[harmonic transition-state theory on RPBE//rev-vdW-DF2] the reaction Al(Me-amd)Cl2* → Al(Me-amd)Cl* + Cl* on Al-terminated θ-CuAl2(001), Me-amd: N,N'-dimethylacetamidinate: log10 k_fwd (s⁻¹) at 200 °C = 9.0, log10 k_fwd (s⁻¹) at 300 °C = 9.7, log10 k_fwd (s⁻¹) at 400 °C = 10.2, log10 kb (s⁻¹ per site, unit coverages) at 300 °C = 7.1, log10 of the fraction of gas-phase collisions with the surface that lead to reaction at 300 °C = -11.1